Calculated properties

amorphous oxide with a metal composition of In:Ga:Zn = 1:2:1, Zn atom (bonded to 3 O; to 4 O without the defect; 2.33 Å from the defect) at an O vacancy holding one H (charge +1; as H on metal; the missing O was bonded to 1 In, 1 Ga and 1 Zn; nearest metals Ga at 1.8 Å, Zn at 2.3 Å, In at 2.6 Å, Ga at 3.2 Å and Zn at 3.3 Å) | DFT-r2SCAN (remark: such values missed their lab check; a learned potential made the glass) | ⁶⁷Zn quadrupolar coupling constant C_Q: 45.7 MHz | EFG tensor asymmetry: 0.59
silicon carbide (SiC) (F-43m), As_Si substitutional defect at a 90° Shockley partial with Si core, Burgers vector 1/6⟨112⟩, line along ⟨110⟩, glide plane (111), core structure: glide set, with the double-period reconstruction, one defect per 12.3 Å of line | HSE06 on r2SCAN geometries (remark: the same calculation in r2SCAN missed its lab check in Si) | dislocation binding energy of the defect with charge +1, positive if attractive: 0.86 eV
dissociation of adsorbed CH3 into adsorbed CH2 and H on Ru(10-15) with 7.4 preadsorbed CH3 per nm², periodic surface cell of 1.35 square nanometres | rev-vdW-DF2 | dTS(C-H), breaking bond: 1.51 Å | magnitude of the TS imaginary frequency with the slab atoms held fixed: 954 cm⁻¹ | q_Bader(ads) at the TS: -0.37 e | ZPE correction to Ea,fwd: -0.13 eV
substitutional C on a Si site at the tetragonal MoSi2(110)/bilayer-graphene coincidence interface, interfacial area of 0.71 nm² per solute, 4:13 surface-cell matching, rotated 13.9°, strains of 2.1% and 1.8% applied to the graphene | rev-vdW-DF2 (remark: the same calculation in r2SCAN missed its lab check; an idealized interface, with no sites tried inside the graphene) | Δ(2γ_int) per solute atom in the Rice-Wang model, solute on the MoSi2 fracture surface (negative = embrittling): 0.02 eV
zinc-blende GaP (F-43m), vacancy of Ga next to interstitial H, charge -2 | DFT-r2SCAN | q_Bader(P) for one atom 2.0 Å from the defect center: -0.08 e | mean QTAIM charge q(P) of 3 atoms 2.4 Å from the centre of the defect: -0.71 e | mean QTAIM charge q(Ga) of 3 atoms 3.5 Å from the centre of the defect: 0.79 e | mean QTAIM charge q(Ga) of 6 atoms 3.8 Å from the centre of the defect: 0.77 e | mean QTAIM charge q(Ga) of 3 atoms 4.2 Å from the centre of the defect: 0.78 e
metathesis reaction TaHI4 + AlH3 → TaH2I3 + AlH2I in the gas phase | PW6B95-D3(BJ)//ωB97X-D3(BJ) (remark: not checked against measurements) | 298 K enthalpy of the transition structure for elementary step 2 of 2 on the singlet PES relative to infinitely separated reactants: -95.7 kJ mol⁻¹
wurtzite aluminum nitride, Ti-on-Al substitution (Ti_Al), charge 0, spin 1/2, about Cs symmetry, nucleus: Ti with 4 N at 1.96 to 2.06 Å, part of the defect and with the most spin | DFT-HSE06 (remark: not checked against measurements) | ⁴⁷Ti quadrupolar coupling constant: 41.4 MHz | asymmetry parameter of the electric-field-gradient (EFG) tensor: 0.44
the gas-phase dissociation La(NH2)(OEt)2 → La(OEt)2 + NH2 | CCSD(T)//ωB97X-D3(BJ) (remark: not checked against measurements) | bond dissociation energy (BDE) at 0 K: 3.82 eV
(101) face of alpha-cristobalite SiO2 with 2.4 O-bound trimethylsilyl groups and 2.4 OH groups per square nanometre, C atom (in a molecule with no bond to the surface; bonded to 2 H and 2 C) of intact adsorbed Si(nPr)(OMe)3, surface concentration Γ = 0.61 nm⁻² | r2SCAN+rVV10 (remark: one of several forms of this termination) | bonded C–H distance: 1.10 Å | d_min(C–C): 1.52 Å | upper end of the C–C bond-length range: 1.53 Å | height along the surface normal, measured from the adsorbate-free slab's topmost heavy atom: 1.7 Å
amorphous indium-zinc oxide (1:1 In:Zn), H atom (neighbours Zn at 1.61 Å (which has 3 O), In at 2.04 Å (6 O); nearest O at 2.47 and 2.65 Å) at interstitial H (charge -1; as H on metal; nearest metals Zn at 1.6 Å, In at 2.0 Å, In at 2.7 Å, Zn at 2.7 Å and Zn at 2.8 Å) | HSE06 on r2SCAN geometries (remark: such values missed their lab check, which had only other elements; a learned potential made the glass; usually not the lowest form at this charge; includes a lasting rearrangement of the glass) | C_Q (e²qQ/h) of ²H: 0.069 MHz | EFG tensor asymmetry: 0.21
Si-H bond of SiH2(SiH3)-H, a model cluster for silicon, oxidized by aqueous H2O2 in the presence of F⁻, explicit solvation +3 H2O, 1 M etchant, components pre-bound, alternative to the lowest path located, stepwise oxidation | ωB97M-V/SMD//B3LYP-D4 (remark: this method missed its lab check) | ΔG‡ at 25 °C (maximum rise in G from the reactants or any prior minimum): 130.9 kJ mol⁻¹
wurtzite ZnO (P63mc), Cu on Zn's site next to Si on Zn's site, charge +2, spin 1/2, about C1 symmetry, nucleus: O with 1 Si at 1.64 Å and 2 Zn at 2.07 to 2.09 Å, 2.51 Å from the atom with the most spin | DFT-HSE06 | ¹⁷O A-tensor eigenvalue of smallest magnitude: 1.51 MHz | oxygen-17 hyperfine interaction tensor eigenvalue with the middle absolute value: 2.33 MHz | ¹⁷O A-tensor eigenvalue of largest magnitude: 2.67 MHz | core-polarization contribution to the ¹⁷O isotropic hyperfine coupling constant: -0.04 MHz
Co(CH2CHCH2)(CO)3 adsorbed on Si-terminated CoSi2(111) precovered with 8.1 Cl per nm², 1.49 nm² cell | optB88-vdW//rev-vdW-DF2 (remark: the same calculation in rev-vdW-DF2 missed its lab check on clean surfaces; the surface itself rearranges) | energy of adsorption (negative = exothermic): -0.59 eV | ΔE_ads relative to the clean surface (positive = weaker adsorption): 0.10 eV
dissociation of adsorbed H2 into 2 adsorbed H on Al/Ir-terminated IrAl(110) precovered with I at 4.9 atoms/nm², periodic surface cell of 1.02 square nanometres | rev-vdW-DF2 (remark: not checked against measurements; it may split as it lands) | reaction energy at infinite separation of the adsorbed species: -0.57 eV
gas-phase ligand exchange Cu(dmap)2 + AlH(CH3)2 → CuH(dmap) + Al(dmap)(CH3)2, dmap: 1-dimethylamino-2-propoxide | transition-state theory with Eckart tunneling on r2SCAN-D4//ωB97X-D3(BJ) (remark: not checked against measurements; in ωB97M-V at 300 °C it's limited by collisions, so only an upper bound; overstated, as the saddle lies below the reactants; the pair may be trapped as a complex) | log₁₀ of the rate coefficient in cm³ molecule⁻¹ s⁻¹ at 100 °C in the high-pressure limit: -9.5 | log₁₀ of the rate coefficient in cm³ molecule⁻¹ s⁻¹ at 200 °C in the high-pressure limit: -9.4 | log₁₀ of the rate coefficient in cm³ molecule⁻¹ s⁻¹ at 300 °C in the high-pressure limit: -9.4 | log₁₀ of the rate coefficient in cm³ molecule⁻¹ s⁻¹ at 400 °C in the high-pressure limit: -9.4
monoclinic hafnium oxide, Lu–In defect pair (Lu_Hf–In_Hf), N↑ − N↓ equivalent to 1 μB at q = -1 and 0 μB at q = -2, higher-lying local minimum at q = -1 | DFT-r2SCAN (remark: one charge is never the lowest (negative U); the pair isn't bound at some charges; depends on the cell's size; such values missed their lab check) | effective phonon energy ħΩ in charge state -1, along the -1/-2 configuration coordinate: 24 meV | Franck–Condon energy EFC in final charge state -2, from the ground-state geometry of initial charge state -1: 0.34 eV | HR factor, q = -2, starting at the q = -1 geometry: 5.3 | effective phonon energy ħΩ in charge state -2, along the -1/-2 configuration coordinate: 30 meV | free-to-bound emission linewidth at 0 K (electron capture in charge state -1): 0.38 eV
Al diffusion along the coincidence interface of Ru(0001) with Si-terminated 3C-SiC(111), matched at 4:3 surface cells, rotated by 30°, SiC strained by 1.4% and 1.4% | DFT-PBEsol (remark: the same calculation in r2SCAN missed its lab check; an idealized interface) | energy penalty for substitutional occupancy by Al relative to its most stable state there: 0.00 eV | relative energy of the substitutional Al–vacancy pair on Ru sites, referenced to the most stable Al state there: 2.04 eV
the first intermediate in the aqueous cleavage of the Si-O bond of Si(OH)3-OB(OH)2 (a cluster model of borosilicate glass) by H3PO4 with H3O⁺, 3 further explicit waters, etchant at 1 mol/L, its parts already together, associative path; at this point: adduct | ωB97M-V/SMD//B3LYP-D4 | WBI(Si–O_leaving): 0.56 | charge of the central Si in Knizia's intrinsic atomic orbital scheme: 1.89 e | IAO partial charge of the leaving oxygen atom: -0.87 e
m-ZrO2(-111) fluorinated to 18.0 F per nm², reaction Zr* + 4 F* + 2 THF(g) → Zr vacancy + ZrF4(THF)2(g) at a top Zr atom (originally bonded to 6 F; already out on the surface, 6.4 Å from its lattice site), after surface restructuring, in a cell of 1.33 nm² | rev-vdW-DF2//r2SCAN+rVV10 (remark: not checked against measurements; the last uptake includes an O atom's return to its site; the surface has many rebuilt forms, and lower ones may exist; the surface is metastable, as it has a lower form) | overall reaction energy per atom removed: 0.36 eV
amorphous oxide with a metal composition of In:Ga:Zn = 1:4:1, O atom (bonded to 1 In, 1 Ga and 1 Zn; 2.98 Å from the defect) at interstitial H (charge -1; as H on metal; nearest metals Ga at 1.6 Å, Zn at 1.8 Å, Ga at 2.8 Å, Ga at 2.9 Å and In at 3.1 Å) | HSE06 on r2SCAN geometries (remark: such values missed their lab check; a learned potential made the glass; usually not the lowest form at this charge; includes a lasting rearrangement of the glass) | ¹⁷O quadrupolar coupling constant C_Q: -5.08 MHz
β-gallium oxide, Au-on-Ga substitution (Au_Ga), Ga site with O coordination number 6 and average bond distance 2.00 Å, supercell moment 0 μB for charge +2, 1 μB for charge +1 | DFT-r2SCAN (remark: such barriers missed their lab check, and real ones can be far lower) | electron capture barrier from Marcus theory (initial charge state +2): 0.37 eV
initially bare Mo(211), after adsorbing 6.2 S per nm², removal of one surface atom as Mo(g), 0.97 nm² cell | RPBE//r2SCAN+rVV10 (remark: not checked against measurements; an upper bound; r2SCAN+rVV10's magnetism here may be an artefact) | energy of removal at the most favourable site found, using surface ligands where any are needed: 5.86 eV
gas-phase dissociative electron attachment e⁻ + Mg(OH)(OtBu) → Mg(OH)⁻ + OtBu | CCSD(T)//ωB97X-D3(BJ) (remark: not checked against measurements) | thermochemical threshold at 0 K: 3.13 eV
MgZnO2(Pmc21):Zr_Zn 6.25%, 1.3×10²¹ cm⁻³, periodically doped ordered alloy, neutral impurities, r2SCAN cell parameters from before doping, excluding SOC | LAK on r2SCAN geometries (remark: not checked against measurements; the conduction band edge is ill-defined) | energy shift on doping of the lowest component of the split conduction band minimum: -0.417 eV | spectral weight (split conduction band edge, lowest level): 66 % | ΔEC on doping, 2nd-lowest sublevel of the split edge: 0.975 eV | fraction of conduction-band-edge spectral weight in the second lowest of the split levels: 28 %
CH3C(CH3)OH(a) → CH3C(CH2)OH(a) + H(a) on the Pt(111) facet | rev-vdW-DF2 | dTS(C-H), breaking bond: 1.53 Å | magnitude of the TS imaginary frequency with the slab atoms held fixed: 823 cm⁻¹ | q_Bader(ads) at the TS: 0.24 e | ZPE correction to Ea,fwd: -0.13 eV
an O vacancy with added F near the interface of amorphous La2O3 on amorphous SiO2, 6.1 Å into the amorphous La2O3 from interface 1 | DFT-HSE06 (remark: one site in one model; a nearby site is lower; a lower state of another sort isn't counted; a lower structure may be missing; includes a wider rearrangement of the stack; not checked against measurements) | energy of reaction for passivation, atoms referenced to F2 molecules, Fermi energy at midgap of a-La2O3 (negative = exothermic): -5.27 eV | ΔE of the reaction defect + HF → passivated defect + 1/2 H2 at EF = midgap of amorphous La2O3 (ΔE < 0 exothermic): -2.36 eV
the reaction CH3CH(CH3)OH* → CH3C(CH3)OH* + H* on Rh(111) precovered with 6.0 Cl per nm², 1.01 nm² cell | harmonic transition-state theory on rev-vdW-DF2 (remark: this method missed its lab check on clean surfaces' barriers; the barrier may be too high, as the path starts above the reactants' lowest state; the barrier may be too low, as DFT didn't follow the whole path; any barrier to entering the layer is left out; may be too fast, as any rise to the separated fragments isn't counted) | base-10 logarithm of the reaction probability per incident gas molecule at 300 °C, if not blocked by the layer: -4.6
amorphous indium-zinc oxide (1:5 In:Zn), H atom (of a hydroxyl; nearest O at 1.006 and 1.57 Å; its O has Zn at 1.97 Å (which has 4 O), Zn at 2.01 Å (4 O), Zn at 2.06 Å (4 O)) at interstitial H (charge +1; as a hydroxyl; nearest metals Zn at 2.2 Å, Zn at 2.3 Å, Zn at 2.4 Å, Zn at 2.5 Å and Zn at 2.6 Å) | HSE06 on r2SCAN geometries (remark: such values missed their lab check, which had only other elements; a learned potential made the glass) | C_Q (e²qQ/h) of ²H: 0.173 MHz | EFG tensor asymmetry: 0.08
regular Si-O bond near the interface of SiO2 on relaxed Si0.25Ge0.75(001), 0.4 Å into the Si0.25Ge0.75 from interface 1, total charge 0, reaction: Si-O + H2 → Si-H + H-O | DFT-HSE06 (remark: one path at one site in one model; not checked against measurements) | ΔEIS vs. neutral site + H2(g): 0.18 eV | transition-state energy, ETS, with the bare neutral site and H2 in the gas phase as the energy zero: 2.33 eV
reconstructed hydroxylated tetragonal SrTiO3(001), SrO-terminated, with OH bridging two Sr and lattice OH, after adsorbing 0.8 HCl per nm², in-plane supercell area: 1.21 nm2 | r2SCAN+rVV10 (remark: a rebuilt layer, which a real surface needn't reach) | back-bond scission count per cell: 1
reaction Ti(CH3)Cp2* → Ti(CH3)(Cp)* + (Cp)* on Si/Ti-terminated Ti5Si3(0001) | rev-vdW-DF2 (remark: this method puts whole depositions too far uphill; the program warned about an electronic state; an adsorbate's ring lies on the surface, and has nearly left its metal) | reaction energy at infinite separation of the adsorbed species: -0.27 eV
CO2 on O-precovered Ir(211) (5.5 O/nm²), periodic surface cell of 1.09 square nanometres | r2SCAN+rVV10//rev-vdW-DF2 (remark: the same calculation in rev-vdW-DF2 missed its lab check on clean surfaces) | energy of adsorption (negative = exothermic): -0.36 eV